Simulation summary

r2SCAN+rVV10 run on In2BiRbI6 (R3) finished: heat of formation = -0.69 eV atom⁻¹
r²SCAN run on In3Zr5Se (P63/mcm) finished: heat of formation = -0.67 eV atom⁻¹
r²SCAN run on ScVCo (Imma) finished: heat of formation = -0.11 eV atom⁻¹
r2SCAN+rVV10 run on AgBr2Cl5 (P1) finished: heat of formation = -0.24 eV atom⁻¹
r2SCAN+rVV10 run on Pu2MgBr6 (C2/m) finished: heat of formation = -1.74 eV atom⁻¹
r²SCAN run on Co6Y12Ge (Im-3) finished: heat of formation = -0.16 eV atom⁻¹
r²SCAN run on IrMgAgCl6 (P-31c) finished: heat of formation = -1.17 eV atom⁻¹
r2SCAN+rVV10 run on Ag7SnTe6 (R3) finished: heat of formation = -0.05 eV atom⁻¹
r2SCAN+rVV10 run on La10C4I15 (P-1) finished: heat of formation = -1.49 eV atom⁻¹
r²SCAN run on Zn3Mg5Sr2 (Cmc21) finished: heat of formation = -0.10 eV atom⁻¹
r²SCAN run on CoLa2C (Pmmn) finished: heat of formation = -0.11 eV atom⁻¹
r²SCAN run on Ga2InLa (P4/mmm) finished: heat of formation = -0.50 eV atom⁻¹
r²SCAN run on SrGe5 (Imma) finished: heat of formation = -0.12 eV atom⁻¹
r2SCAN+rVV10 run on C12H8N4S4Zn (C2/c) finished: heat of formation = 0.02 eV atom⁻¹
r²SCAN run on In5Ni2Y (Immm) finished: heat of formation = -0.28 eV atom⁻¹
r2SCAN+U+rVV10 run on V2NaK3Cl9 (C2/m) finished: heat of formation = -1.89 eV atom⁻¹